At the r²SCAN+D3(BJ) level, a neutral Ge antisite on the Si site (Ge_Si) in LaIrGe₂Si in I4mm, no. 107 (25-site supercell) shows an average DOS within approximately ±0.4 eV of the Fermi level of 0.298 states/eV per atom.
According to BEEF-vdW, LaRu2Ga2 in I4/mmm has an average DOS within approximately ±0.4 eV of the Fermi level of 0.781 states/eV per atom.
At the GGA-PBEsol level, In-site Ge (Ge_In) in TiCu₉In₂ in R3̄m, no. 166 (1-in-8 replacement) shows an average DOS within approximately ±0.4 eV of the Fermi level of 0.521 states/eV per atom.
According to DFT-LDA, a neutral Hf interstitial (Hfᵢ) in VHf₃TaS₁₀ in P3m1, no. 156 (45-site supercell) has an average DOS within approximately ±0.4 eV of the Fermi level of 0.438 states/eV per atom, a spin polarisation in the vicinity of the Fermi level of 29.30 % and a maximum site-projected spin moment of 1.218 Bohr magnetons.
According to r²SCAN-L, W substituting for Mo in MoRu2Ni2 in I4mm (1 in 5) has an average DOS within approximately ±0.4 eV of the Fermi level of 1.256 states/eV per atom.
At the r²SCAN level, Ni₃Pd₃C₂ in C2, no. 5 shows an average DOS within approximately ±0.4 eV of the Fermi level of 0.481 states/eV per atom and an alloy formation enthalpy from the R3̄c parent compounds Ni₃C and Pd₃C of 48.27 meV/atom.
At the HSE06+D3(BJ) level, TaPt₂SSe₅ in Cm, no. 8 shows an average DOS within approximately ±0.4 eV of the Fermi level of 0.317 states/eV per atom.
According to DFT-LDA, Hf substituting for Zr in ScZrPd6 in P4/mmm (1 in 4) (remark: doubtful) has an average DOS within approximately ±0.4 eV of the Fermi level of 0.387 states/eV per atom.
According to WC, a neutral Ni vacancy in Ti2RhNiSb2 in R3m (24-atom cell) has an average DOS within approximately ±0.4 eV of the Fermi level of 0.625 states/eV per atom.
According to OFR2, Y₈NSe₃S₃ in R3̄m, no. 166 has an average DOS within approximately ±0.4 eV of the Fermi level of 0.384 states/eV per atom.
According to GGA-PBEsol, Fe-site Pt (Pt_Fe) in Hf₃Fe₂Cu in P4/mmm, no. 123 (1-in-8 replacement) (remark: doubtful: the cells may be in different spin or electronic states, so their differences needn't come from the stated change) has an average DOS within approximately ±0.4 eV of the Fermi level of 0.716 states/eV per atom, a spin polarisation in the vicinity of the Fermi level of 3.38 %, a cell spin magnetic moment of 0.154 Bohr magnetons and a maximum site-projected spin moment of 0.495 Bohr magnetons.
At the HSEsol level, C-site B (B_C) (site 1 of 3) in Zr₆C₅O in C2/m, no. 12 (1-in-20 replacement) shows an average DOS within approximately ±0.4 eV of the Fermi level of 0.171 states/eV per atom.